formula & symmetry & theory & result \\
\hline
HoNiBi & F-43m, cubic & r²SCAN & distance between the nearest holmium and nickel atoms 2.77 Å; distance between the nearest nickel and bismuth atoms 2.77 Å \\
CaYGaGe & Amm2, orthorhombic & r²SCAN & distance between the nearest gallium and germanium atoms 2.61 Å; distance between the nearest yttrium and germanium atoms 3.05 Å; distance between the nearest calcium and germanium atoms 3.06 Å \\
Ca3Zn2Ge3 & Cmcm, orthorhombic & r²SCAN & minimum Ge–Ge interatomic distance 2.58 Å; distance between the nearest zinc and germanium atoms 2.58 Å; distance between the nearest calcium and germanium atoms 3.07 Å; distance between the nearest calcium and zinc atoms 3.08 Å \\
C2H3CuN4S & P21/c, monoclinic & r²SCAN+rVV10 & distance between the nearest carbon and hydrogen atoms 1.09 Å; minimum N–N interatomic distance 1.29 Å; distance between the nearest carbon and nitrogen atoms 1.34 Å; distance between the nearest carbon and sulfur atoms 1.72 Å; distance between the nearest copper and nitrogen atoms 2.03 Å \\
CaPt4In6 & P-6m2, hexagonal & r²SCAN & distance between the nearest platinum and indium atoms 2.71 Å; distance between the nearest calcium and indium atoms 3.38 Å \\
CsCeNb2O7 & P4/mmm & r²SCAN+U & distance between the nearest niobium and oxygen atoms 1.77 Å; distance between the nearest cerium and oxygen atoms 2.67 Å; distance between the nearest cesium and oxygen atoms 3.21 Å \\
C26H16N8O4 & P-1, triclinic & r²SCAN+rVV10 & distance between the nearest hydrogen and oxygen atoms 0.99 Å; distance between the nearest hydrogen and nitrogen atoms 1.00 Å; distance between the nearest carbon and hydrogen atoms 1.08 Å; distance between the nearest carbon and nitrogen atoms 1.29 Å; distance between the nearest carbon and oxygen atoms 1.35 Å; minimum C–C interatomic distance 1.38 Å \\
Li2ScSbSe4 & P2/m, monoclinic & r²SCAN & distance between the nearest scandium and selenium atoms 2.74 Å; distance between the nearest lithium and selenium atoms 2.76 Å; distance between the nearest antimony and selenium atoms 2.83 Å \\
KRaBiTeO6 & P4/nmm, tetragonal & r²SCAN & distance between the nearest tellurium and oxygen atoms 1.93 Å; distance between the nearest bismuth and oxygen atoms 2.18 Å; distance between the nearest radium and oxygen atoms 3.00 Å; distance between the nearest potassium and oxygen atoms 3.01 Å \\
K2BaCdAs2 & Pmc21, orthorhombic & r²SCAN+rVV10 & distance between the nearest cadmium and arsenic atoms 2.81 Å; distance between the nearest potassium and arsenic atoms 3.18 Å; distance between the nearest barium and arsenic atoms 3.25 Å \\
TiVMo2 & F-43m, cubic & r²SCAN & distance between the nearest titanium and molybdenum atoms 2.71 Å; distance between the nearest titanium and vanadium atoms 2.71 Å; distance between the nearest vanadium and molybdenum atoms 2.71 Å \\
Ba2ReH7 & Fmm2, orthorhombic & r²SCAN & distance between the nearest rhenium and hydrogen atoms 1.69 Å; distance between the nearest barium and hydrogen atoms 2.52 Å \\